DFT results

compound	case	theory	calculated smallest direct gap [eV]
PbAt2	two-dimensional (2D) nanosheet, bilayer, 180° twist, At on top of At	HISS+SOC	1.361
cadmium bromide (CdBr2)	two-dimensional (2D) nanosheet	GLLB-SC	5.529